First-principles data

crystal, symmetry, system, method, result, experimental value
Heusler MnCo2Si, -, "gold at the silicon position, sublattice concentration 1/8", BEEF-vdW, N(E) within ~0.4 eV of EF 0.454 states/eV per atom; spin polarization near EF 55.57 %; net spin magnetization integrated over the cell 37.15 μ_B; highest spin moment of any atom 3.052 μ_B, -
Cu2GeS3, Cmc21, -, PBEsol, Debye temperature ΘD from the average sound velocity 359.6 K, Cu2GeS3 (Cc): Debye temperature = 254 K (300 K)